Computed values

Compound; Space group; Case; Method; net spin moment [μB/atom]
PdCo₈; I4/mmm; +3% biaxial strain in the (001) plane; OFR2; 1.6
Ru₂Co₂Ni; P2/m; -2% biaxial strain in the (001) plane; HSE06; 1.3
Heusler Co₂FeIn; -; -; SCAN; 1.4
NiV; Pm-3m; on the lattice of MoV; vdW-DF2; 1.0